Calculated properties

* Zn at the Σ3 (112)[1-10] symmetric tilt grain boundary in fcc Cu, substituting for Cu, 3.19 solute atoms per nm²: r2SCAN shortest Zn-Cu distance 2.52 Å, Bader charge of the Zn solute 0.26 e, expansion normal to the boundary, relative to the clean one 0.05 Å